Within revPBE, rocksalt NaBr in No. 225 is found to have a NAC-corrected ω_max at Γ of 186 cm^-1 and a zone-center LO phonon frequency of 186 cm^-1. In experiments on it, the zone-centre LO phonon is 209 cm⁻¹ (infrared reflectivity oscillator fit).
fluorite CdF2 in No. 225 was studied in r2SCAN+D4, where its NAC-corrected ω_max at Γ equals 391 cm^-1 and its zone-center LO phonon frequency equals 391 cm^-1. Experimentally, it has a zone-centre LO phonon of 381 cm⁻¹ (fluorite, far-IR reflectance).
scheelite-type WBaO4 in No. 88 was studied in DFT-PBEsol, where its NAC-corrected ω_max at Γ equals 919 cm^-1.
Within DFT-PBEsol, rocksalt LaS (remark: the same as without the splitting, since it is a metal in PBEsol) is found to have a NAC-corrected ω_max at Γ of 268 cm^-1.
Within r2SCAN+rVV10, NaI in Fm-3m is found to have a NAC-corrected ω_max at Γ of 179 cm^-1 and a zone-center LO phonon frequency of 179 cm^-1. Measurements on it find a zone-centre LO phonon of 170 cm⁻¹ (NaCl structure, 100 K, inelastic neutron scattering).
ZnSe was studied in PBE0, where its NAC-corrected ω_max at Γ equals 251 cm^-1 and its zone-center LO phonon frequency equals 251 cm^-1. Measurements on it find a zone-centre LO phonon of 253 cm⁻¹ (zincblende, 300 K).
β-MnS in F-43m was studied in DFT-PBE, where its NAC-corrected ω_max at Γ equals 321 cm^-1 and its zone-center LO phonon frequency equals 321 cm^-1.
Within DFT-PBEsol, Nb3KO8 in No. 63 is found to have a NAC-corrected ω_max at Γ of 982 cm^-1.
cubic CeO2 was studied in revPBE, where its NAC-corrected ω_max at Γ equals 498 cm^-1 and its zone-center LO phonon frequency equals 498 cm^-1. In the lab, it shows a zone-centre LO phonon of 597 cm⁻¹ (fluorite).
Within HSEsol, AlNb2C MAX phase (remark: the same as without the splitting, since it is a metal in HSEsol) is found to have a NAC-corrected ω_max at Γ of 678 cm^-1.
Within r2SCAN+D4, AlB2-type MgB2 in P6/mmm (remark: the same as without the splitting, since it is a metal in r²SCAN+D4) is found to have a NAC-corrected ω_max at Γ of 714 cm^-1.
Cr2ZnO4 in No. 227 was studied in PBE+D3, where its NAC-corrected ω_max at Γ equals 662 cm^-1.
Within DFT-PBE, GaP is found to have a NAC-corrected ω_max at Γ of 379 cm^-1 and a zone-center LO phonon frequency of 379 cm^-1. In the lab, it shows a zone-centre LO phonon of 403 cm⁻¹ (approximate, 430 nm particles with bulk-like spectrum, Raman scattering).
Within SCAN, Ti3GeC2 MAX phase (remark: the same as without the splitting, since it is a metal in SCAN) is found to have a NAC-corrected ω_max at Γ of 681 cm^-1.
Within r2SCAN+D4, fluorite CaF2 is found to have a NAC-corrected ω_max at Γ of 478 cm^-1 and a zone-center LO phonon frequency of 478 cm^-1. In the lab, CaF2 (Fm-3m) shows a zone-centre LO phonon of 463 cm⁻¹ (infrared absorption).
Within r2SCAN+U, harmonic, gadolinium orthoferrite (FeGdO3) (remark: with Born charges and ε∞ in PBEsol+U) is found to have a NAC-corrected ω_max at Γ of 649 cm^-1.